formula & symmetry & method & strongest infrared line [cm-1] & strongest infrared line's intensity [km/mol] & total infrared intensity [km/mol] & highest polar longitudinal frequency [cm-1] & measured \\
\hline
W3MoS8 & P-6m2, No. 187 & r2SCAN+rVV10 and r2SCAN & 384 & 38.7 & 72.3 & 473 & - \\
SrZr(PO4)2 & P-1, No. 2 & DFT-r2SCAN & 966 & 1509 & 10448 & 1218 & - \\
PbSe & Cmcm, No. 63 & r2SCAN+rVV10 and r2SCAN & 19 & 445 & 987 & 171 & PbSe (phase not stated): zone-centre LO phonon = 16.5 meV (4.2 K, tunnel diode conductance) \\
trigonal Y2O2S & - & DFT-r2SCAN & 374 & 1997 & 3918 & 570 & - \\
PdRuF6 & R-3, No. 148 & r2SCAN and HSE06 & 545 & 1498 & 2690 & 663 & - \\
Hf2SeS3 & P-3m1, No. 164 & r2SCAN+rVV10 and r2SCAN & 126 & 1793 & 3371 & 319 & - \\
CH3O3PSn & P21/c & r2SCAN+rVV10 and r2SCAN & 1011 & 1018 & 4091 & 3118 & - \\
GaAl4P5 & Imm2 & DFT-r2SCAN & 439 & 1406 & 4738 & 492 & - \\
BiGeF7 & P21 & DFT-r2SCAN & 572 & 455 & 3465 & 675 & - \\
Ba2Cd2As3 & C2/m, No. 12 & r2SCAN+rVV10 and r2SCAN & 154 & 368 & 1628 & 192 & - \\
Ba4Te3Se & Cmmm, No. 65 & r2SCAN+rVV10 and r2SCAN & 95 & 229 & 1231 & 150 & - \\
KAsF6 & R-3, No. 148 & DFT-r2SCAN & 674 & 618 & 1448 & 734 & - \\